| formula | symmetry | method | formation energy [eV per atom] |
|---|---|---|---|
| TlRuOCl₄ | C2/m | r²SCAN+rVV10 | -0.98 |
| RbCuPuTe₂Se | P2₁/m | r²SCAN+rVV10 | -1.10 |
| LiRhCd2 | Fm-3m | r2SCAN | -0.29 |
| K₂BO₂(OH) | Pnma | r2SCAN | -2.04 |
| lithium cobalt manganese oxide (LiCoMnO₄) | Imma | r²SCAN+U | -1.82 |
| MoNi₃Zn₂ intermetallic | P4/mmm | r2SCAN | -0.16 |
| Sc₄Rh₃ intermetallic | R-3m | r2SCAN | -0.89 |
| lithium lead protactinium sulfide (Li₃Pb₂PaS₆) | C2/m | r2SCAN | -1.34 |
| Ba₂Zn₇In intermetallic | P-4m2 | r2SCAN | -0.24 |
| nickel platinum boride (NiPt₃B) | R-3m | r2SCAN | -0.15 |
| sodium strontium silicide (Na₁₀SrSi₁₂) | I-43m | r2SCAN | -0.05 |
| sodium gold zirconium selenide (NaAu₃ZrSe₄) | P-43m | r²SCAN+rVV10 | -0.64 |
| SrPt5P2 | Immm | r2SCAN | -0.70 |
| CuSbOTe | Pbcm | r2SCAN | -0.53 |
| YMg₂Zn₂ intermetallic | I4/mmm | r2SCAN | -0.24 |
| Li₂TaNbRu₂Ge₂ | P-4m2 | r2SCAN | -0.47 |
| Hg2Ta2O7 | Fd-3m | r2SCAN | -2.15 |
| Ce₄Si₃S₁₂ | R3c | r2SCAN | -1.67 |
| LaSc4Au5 | P4/mmm | r2SCAN | -0.85 |
| Ba3Ga2TiO8 | P-3m1 | r2SCAN | -2.81 |
| Y6SiS4 | Cmcm | r2SCAN | -1.84 |
| HfTiCo₂Ir₂Zn₂ | P-4m2 | r2SCAN | -0.54 |
| BaNi₂Bi₂ intermetallic | I4/mmm | r2SCAN | -0.34 |
| Sc₄PTe₃ | Cmmm | r2SCAN | -1.43 |